With LC-ωPBE-D3(BJ)/SMD//B3LYP-D4 with no outer waters, we obtain for the aqueous conversion of [In(C6H12NO4)(H2O)3]²⁺ (capped octahedral, singlet, ligand bound by 2 alcohol OH, 1 amine N and 1 carboxyl O, protonated at coordinated alcohol O ×2) to [In(C6H12NO4)(H2O)4]²⁺ (capped trigonal prismatic, singlet, ligand bound by 1 alcohol OH, 1 amine N and 1 carboxyl O, protonated at alcohol O and coordinated alcohol O) (balanced by liquid water; ligand, in any protonation state: bicinate) (remark: not checked against measurements) a change in standard Gibbs free energy at 25 °C of 40.4 kJ mol⁻¹.
With optB88-vdW on rev-vdW-DF2 geometries, we obtain for an ordered monolayer of the silanetriol C11H24O3Si (O-H* + R-Si(OH)3 → O-Si(OH)2R* + H2O, R = undec-10-enyl) on α-cristobalite SiO<sub>2</sub>(101) (4.9 single silanols/nm²) (molecules packed at 4.9 per nm², 2 to a cell) (remark: not checked against measurements; the silanes aren't cross-linked) a reaction energy per molecule relative to the uncoated surface and gas-phase molecules (negative = favorable) of -1.94 eV.